Task: estimate the PBE0 result for Ca2Sc2O5 (#63).
Answer: calculated electronic band gap 5.69 eV

Task: estimate the r²SCAN result for Ti8NiIn3B12 (#147).
Answer: theoretical density 5.74 g/cm³, signed distance to the hull of all other phases (positive above) 71 meV/atom, cohesive energy per atom 5.98 eV atom⁻¹ and density of states at the Fermi level 0.21 per eV per atom

Q: What does r²SCAN give for MgTaCoOs (#216)?
A: The calculated electronic band gap is 0.00 eV.

Q: What does r²SCAN give for the (100) surface plane of ZnGa3ON3 (#1)?
A: The γ_surf is 1.65 J/m².